{"compound": "AuInTe2", "space_group": "Pccm", "method": "r2SCAN+rVV10", "in-plane me* [mₑ]": 0.24, "conduction-band density-of-states effective mass [mₑ]": 0.26, "effective DOS Nc (T = 300 K) [per cm³]": 3.3e+18, "energy separation to the next conduction band [eV]": 1.31, "hole effective mass [mₑ]": 0.49, "hole effective mass parallel to the layers [mₑ]": 0.39}